Computed values

We ran optB88-vdW//r2SCAN+rVV10 on the reaction MoF6 → MoF5* + F* at a full inhibitor layer of acetic acid (bound by AcOH + OH* → C2H3O2* + H2O; 3.4 per nm²) on amorphous SiO$_2$ surface with an OH density of 4.1 nm⁻² (slab cell with a surface area of 1.45 nm²) (remark: not checked against measurements; one patch of a glass that a learned potential made; the slab has a lower form) and found that its ΔE$_{rxn}$ (separated reactants → adsorbed products) is -0.17 eV. We ran r2SCAN+rVV10//rev-vdW-DF2 on *MoOI$_4$ → *MoI$_4$ + *O over Mo(321) (remark: this method puts whole depositions too far uphill) and found that its reaction energy for separately adsorbed reactants and products is -0.30 eV. When *C$_2$H$_5$ → *CH$_3$CH + *H over Ru(10$\bar{1}$1) is calculated with optB88-vdW//rev-vdW-DF2 (remark: not checked against measurements), the reaction energy for separately adsorbed reactants and products is -0.43 eV. When the Langmuir–Hinshelwood step H* + TiBr$_2$* → TiBr* + HBr* over silicon-terminated C49-TiSi$_2$(021) (a < c < b cell) is calculated with RPBE//rev-vdW-DF2 (remark: this method puts whole depositions too far uphill), the reaction energy for separately adsorbed reactants and products is 1.07 eV. We ran optB88-vdW//r2SCAN+rVV10 on the reaction [C2H3O2]* + HfCpCl3 → Cl* + [C2H3O2]Hf(C5H5)Cl2* (HfCpCl3 = trichloro(cyclopentadienyl)hafnium) at a full inhibitor layer of acetic acid (bound by AcOH → C2H3O2* + ½ H2; 7.4 per nm²), less one molecule per cell, on clean W(110) surface (slab cell with a surface area of 1.48 nm²) (remark: not checked against measurements; a product has no bond to the surface, and might desorb) and found that its ΔE$_{rxn}$ (separated reactants → adsorbed products) is 0.10 eV. When the etch step *Hf + *OH + HCl(g) → *Hf-Cl + H2O(g) (HCl turning OH into H2O) on aminated monoclinic HfO$_2$(001), with 3.8 bridging NH$_2$ and 3.8 bridging OH per nm² (A = 1.06 nm² per surface cell) is calculated with rev-vdW-DF2//r2SCAN+rVV10 (remark: not checked against measurements; other bonds change too; the surface is metastable, as it has a lower form), the net reaction energy including product desorption, relative to the separated reactants is 0.74 eV, the reaction energy from the separated reactants to the adsorbed products, before desorption is -1.19 eV and the reaction energy of the product desorption step is 1.93 eV. We ran rev-vdW-DF2 on Si$_3$H$_8$_ad → SiH$_3$SiH$_2$SiH$_2$_ad + H_ad on the (010) facet of ScSi terminated by both Sc and Si (axis lengths c < a < b) (remark: not checked against measurements; the program warned about an electronic state) and found that its reaction energy for separately adsorbed reactants and products is -0.23 eV. We ran rev-vdW-DF2 on the reaction Rh(EtCp)(chd)* + O* → Rh(cyclo[CH2CHCHCHCHCH])(EtCp)* + OH* on Rh(211) (chd: 1,3-cyclohexadiene) (remark: this method puts whole depositions too far uphill; a bond is so stretched that an adsorbate may be little more than its pieces) and found that its reaction energy for separately adsorbed reactants and products is -1.80 eV.